amorphous SiO2 surface carrying 2.1 × 10¹⁴ OSi(CH3)3/cm² and 2.1 × 10¹⁴ OH/cm², band of the antisymmetric Si-O stretch of OH bonded to Si (mixed with the motion of the slab's own bonds; one mode per cell), 1.5 nm² surface cell / r2SCAN+rVV10 (remark: one small patch, and a learned potential made the glass) / mean length of the stretching bonds: 1.601 Å / Cartesian force constant between the bond's two atoms (along the bond): 30.4 eV/Å² / share of the named motion in the band: 58 %
clean Si(001)-2×1, band of the symmetric Ge-Si stretch of SiH2 bonded to two Ge (one mode per cell) at the reacting site after the step SiH2(g) → SiH2* (at the two atoms of one dimer (bare Ge and bare Ge)), 2.4 nm² cell / r2SCAN+rVV10 (remark: the product may have lower forms) / mean length of the stretching bonds: 2.343 Å / Cartesian force constant between the bond's two atoms (along the bond): 9.1 eV/Å²
(0001)-oriented β-Si3N4 with 6.0 NH2 and 6.0 NH surface species per nm², band of the symmetric N-H stretch of hydrogen-bonded NH2 bonded to two Si (one mode per cell) at the reacting site after the step N-MoCl4* + NH3 → N-MoCl3(NH2)* + HCl (earlier: MoCl5 binds at N-H and loses Cl as HCl; one surface proton had also moved), 1.5 nm² surface cell / PBEsol (remark: the product may have lower forms) / mean length of the stretching bonds: 1.071 Å